formula  symmetry  method  V/N [Å^3/atom]
PbThSe  Cmcm, no. 63  r2SCAN  28.5